Calculated properties

* aluminum (Al) (Fm-3m), kink in the A-type step on the (111) surface, unreconstructed, from the vicinal (9 7 13) surface with kinks 7.1 Å apart and terraces 9.5 Å wide: r²SCAN+rVV10 on rescaled PBEsol geometries (remark: this method missed its lab check; not converged with the slab's thickness or the k-mesh) kink formation energy 86 meV, mean distance between thermal kinks (estimated at 25 °C for independent kinks) 4.3 nm, mean distance between thermal kinks (estimated at 200 °C for independent kinks) 1.5 nm, mean distance between thermal kinks (estimated at 400 °C for independent kinks) 0.91 nm
* rearranged form of bare monoclinic HfO2(001), then modified (O replaced by 2 Cl: 0.9 per nm²), recoil ejection of HfCl from the surface, kick along the outward normal to the group HfCl as a whole, which has 4 Hf-O bonds to the surface and whose Hf lies 1.77 Å below the highest atom, 1.06 nm² cell at 0 K: r²SCAN+rVV10 on r²SCAN geometries (remark: not checked against measurements) frozen-atom removal energy (to take neutral HfCl far away with every atom frozen) 19.19 eV
* gaseous [LiBr]2, name: lithium bromide dimer: binary-encounter-Bethe (BEB) theory on Hartree-Fock orbitals with an ωB97M-V threshold (remark: this method missed its lab check) peak total electron-impact ionization cross section 11.9 Å²
* β-gallium(III) oxide (C2/m), defect pair of a chlorine atom occupying an oxygen lattice site and a lithium atom occupying a gallium lattice site (ClO–LiGa), charge +1, spin 1, on the Ga site with 4 O at a mean 1.84 Å and the O site with 3 Ga at a mean 1.91 Å, about Cs symmetry, nucleus: Ga with 4 O at 1.81 to 1.86 Å, 3.26 Å from the atom with the most spin: r²SCAN on HSE06 geometries quadrupole coupling eQVzz/h of ⁶⁹Ga -22.7 MHz, net spin on the atom (in its Voronoi cell) -0.004 electrons
* rutile GeO2 (P42/mnm), Ag on Ge's site, charge 0, spin 1/2, about D2h symmetry, nucleus: Ge with 6 O at 1.82 to 1.92 Å, 3.48 Å from the atom with the most spin, mean of 4 alike: DD-PBE0 on HSE06 geometries quadrupole coupling eQVzz/h of ⁷³Ge 29.0 MHz, net spin on the atom (in its Voronoi cell) 0.002 electrons
* FeCl2 (10-14), reaction Fe* + 2 Cl* + CH3CN(g) → Fe vacancy + FeCl2(CH3CN)(g) at a top Fe atom (originally bonded to 5 Cl), 1.50 nm² cell: rev-vdW-DF2//r²SCAN+rVV10 (remark: not checked against measurements; includes a rearrangement of the surface; its electronic state is in doubt; the vacancy's form may be peculiar to r2SCAN+rVV10) overall reaction energy per atom removed 0.52 eV
* tetragonal (P4mm) PbZr0.5Ti0.5O3(001) sandwiched between short-circuited Au(001) electrodes, 16 cation planes thick, ending in (Zr,Ti)O2 below and PbO above, ordered alloy, fcc Au strained to fit the film, abrupt single-domain model, polarized toward the top interface, at the interface that the polarization points toward: r²SCAN+rVV10 (remark: not checked against measurements) distance from the film's outermost cations to the electrode's first plane 2.66 Å, buckling of the electrode's first plane 0.13 Å, Bader charge of the nearer half of the electrode -1.84 e/nm², mean Bader charge of the film's outermost O -1.21 e, greatest height of the film's O beyond its outermost cations -0.43 Å
* a-InGaO (In:Ga = 1:1), O atom (bonded to 2 In and 1 Ga; 2.99 Å from the defect) at interstitial H (charge -1; as H on metal; nearest metals Ga at 1.5 Å, Ga at 1.7 Å, Ga at 2.9 Å, In at 3.0 Å and In at 3.3 Å): HSE06 on r²SCAN geometries (remark: such values missed their lab check; a learned potential made the glass; usually not the lowest form at this charge) quadrupole coupling C_Q of ¹⁷O 5.04 MHz
* reaction Ru(C6H6)(tmm)* + O* → Ru(cyclo[CCHCHCHCHCH])(tmm)* + OH* on Ru(0001) precovered with 10.1 O per nm², 1.59 nm² cell, tmm: trimethylenemethane: rev-vdW-DF2 (remark: this method missed its lab check on clean surfaces' barriers; only an estimate, as no saddle converged) activation barrier from the separately adsorbed reactants 1.21 eV
* tetragonal rutile tin dioxide, iron atom occupying a tin lattice site (FeSn), net spin 3 μB at charge +1 and 4 μB at charge 0: HISS (remark: a lower electronic state was found; such values missed their lab check) relaxation energy (charge +1, from the geometry of charge 0) 0.79 eV, Huang Rhys factor (charge +1, from the geometry of charge 0) 15, effective phonon energy (charge +1, along the +1/0 configuration coordinate) 45 meV, relaxation energy (charge 0, from the geometry of charge +1) 0.98 eV, Huang Rhys factor (charge 0, from the geometry of charge +1) 17, effective phonon energy (charge 0, along the +1/0 configuration coordinate) 51 meV
* beta-silicon carbide, manganese atom occupying a silicon lattice site (MnSi), net spin 2 μB at charge +1 and 3 μB at charge 0: DD-r²SCAN (remark: such barriers missed their lab check, and real ones can be far lower) Marcus capture barrier (electron capture at charge +1) 0.60 eV, classical capture barrier from the configuration-coordinate curves (hole capture at charge 0) 0.99 eV, Marcus capture barrier (hole capture at charge 0) 0.61 eV
* ZrH2Cl2 + SiH4 → ZrH3Cl + SiH3Cl (gas-phase ligand exchange): ωB97M-V//ωB97X-D3(BJ) Eckart tunneling factor at the highest transition state (100 °C) 1, Eckart tunneling factor at the highest transition state (200 °C) 1, Eckart tunneling factor at the highest transition state (300 °C) 1, Eckart tunneling factor at the highest transition state (400 °C) 1
* a shorted capacitor of wurtzite Al0.67Sc0.33N (0001) between Ti-ended TiN(111) electrodes, 8 cation planes thick, ordered alloy with zigzag chains of the rarer cation, rock-salt TiN strained to fit the film, single domain, with 1/3 O added for each outermost cation at its top interface, polarized toward the top interface: TASK on r²SCAN+rVV10 geometries (remark: not checked against measurements; the electrode is strained by up to 5.6%) shift of the top interface's electron barrier from the stoichiometric interface's -0.20 eV
* gaseous Ge(MeCp)2, name: bis(methylcyclopentadienyl)germanium: ωB97M-V//ωB97X-D3(BJ) (remark: not checked against measurements) vertical ionization energy 7.68 eV, adiabatic ionization energy (the cation is rearranged) 6.86 eV, adiabatic electron affinity (the anion is rearranged) 0.17 eV, anion vertical detachment energy (the anion is rearranged) 1.34 eV
* bare Pt(111), Cl atom (bonded to 3 Pt of the surface) of reacted HCl (split into Cl (on Pt) and H (on Pt)), coverage 0.94 per nm²: PBEsol ΔSCF on r²SCAN+rVV10 geometries (remark: other products may be lower) core-level Cl 2p3/2 binding energy (from the Fermi level, calibrated to one measured line) 198.60 eV
* fully H-covered Si(110) (one terminal H per top Si), O atom (in HO4Ru; bonded to Ru, and to Si of the surface; O-Ru 1.99 Å, O-surface Si 1.63 Å) of reacted RuO4 (split into HO3Ru (with H from the slab, on Si) and O (on Si)), coverage 0.80 per nm²: HSE06 ΔSCF on r²SCAN+rVV10 geometries (remark: its lab check passed, but had no case like this; other products may be lower) core-level O 1s binding energy (from the vacuum level of the adsorbate-free surface, calibrated to one measured line) 533.50 eV
* low quartz SiO2(10-10) with 7.6 vicinal silanols per square nanometre, etch step (*O)2SiF2 + HF(g) → (*O)SiF3 + *OH (HF breaking the Si-O back bond; once the site has reacted with 1 HF), 1.31 nm² cell: r²SCAN+rVV10 zero-point correction to the activation barrier (from the adsorbed state) -0.07 eV, zero-point correction to the transition-state energy (relative to the separated reactants) 0.01 eV, zero-point correction to the adsorption energy before reaction 0.08 eV, zero-point correction to the reaction energy (from the separated reactants to the product) 0.10 eV
* NbOI2-structured monolayer ZrOI2, relaxed from a polar start: PBEsol (remark: not checked against measurements; it has no polar well) valence band maximum relative to the vacuum above -5.673 eV, conduction band minimum relative to the vacuum above -4.755 eV
* zinc blende Al0.75Sc0.25N with Zn on 4.17% of the cation sites and Si on 4.17% of the cation sites, stress-free, one quasi-random Al32Sc12Si2Zn2N48 cell: r²SCAN+rVV10 volume per cation site 22.61 Å³
* Nb interstitial in a-TaC, relaxed from the largest voids, mean over sites: RPBE on r²SCAN geometries (remark: the same calculation in r2SCAN missed its lab check; a learned potential made the glass; the glass settled further at some sites; other atoms move most in some hops; single hops understate the barrier to diffusion) barrier of the easiest single hop 2.10 eV
* gas-phase abstraction channel Cu(dmap)2 + OH → Cu(CH3N(CH3)CHCH(CH3)O)(dmap) + H2O, dmap: 1-dimethylamino-2-propoxide: ωB97M-V//ωB97X-D3(BJ) (remark: this method missed its lab check on transition metals' reaction enthalpies) reaction enthalpy at 298 K -130.0 kJ/mol, Gibbs energy of reaction at 100 °C and 1 bar -136.7 kJ/mol, Gibbs energy of reaction at 200 °C and 1 bar -138.0 kJ/mol, Gibbs energy of reaction at 300 °C and 1 bar -139.3 kJ/mol, Gibbs energy of reaction at 400 °C and 1 bar -140.4 kJ/mol
* prereaction complex for gas-phase formation of AlF3 and CH4 from Al(CH3)F2 and HF by protonolysis, singlet: ωB97X-D3(BJ) Al-C distance (bond that the reaction breaks) 1.93 Å, Al-C Mayer bond order (bond that the reaction breaks) 1.12, H-F distance (bond that the reaction breaks) 0.95 Å, H-F Mayer bond order (bond that the reaction breaks) 0.87, Al-F distance (bond that the reaction forms) 2.05 Å, Al-F Mayer bond order (bond that the reaction forms) 0.35
* bare W(110), band of the antisymmetric C-H stretch of CH3 bonded to Si (2 modes per cell) at the reacting site after the step SiMe3(NMe2) → SiMe3* + NMe2*, 1.1 nm² cell: rev-vdW-DF2 (remark: such values missed their lab check in r2SCAN+rVV10; the product may have lower forms) harmonic wavenumber (intensity-weighted mean) 3000 cm-1
* (V_O + 2H) defect near the interface of orthorhombic Hf0.5Zr0.5O2(100) on an amorphous Al2O3 layer, 0.0 Å into the amorphous Al2O3 from interface 1: r2SCAN (remark: one site in one model; a metastable level in HSE06; the glass itself may hold the carrier; the passivant doesn't stay bonded at the defect; its depth differs with its charge; the same calculation in HSE06 missed its lab check) transition level above valence band of orthorhombic Hf0.5Zr0.5O2 (+3/+2) 0.55 eV